DFT results

| Compound | Space group | Case | Functional | Remark | Calculated E$_{g}$^dir [eV] |
|---|---|---|---|---|---|
| Tl$_{2}$WCl$_{4}$Br$_{2}$(001) surface | C2/m | 11.4-Å-thick slab | HSE06 hybrid DFT | doubtful | 0.621 |
| RaMg$_{2}$S$_{3}$(010) surface | Immm | 10.4-Å-thick slab | HISS | - | 3.695 |